Calculated properties

r2SCAN run on SnTa [Imm2, No. 44] finished: formation energy per atom = 0.09 eV/atom
r2SCAN run on Al₂MnMg₂ [I4/mmm, No. 139] finished: formation energy per atom = -0.09 eV/atom
r2SCAN run on Zn₂HfMg [P3, No. 143] finished: formation energy per atom = -0.19 eV/atom
r2SCAN+U run on Cr₂PbBaO₅ [P2₁/m, No. 11] finished: formation energy per atom = -2.19 eV/atom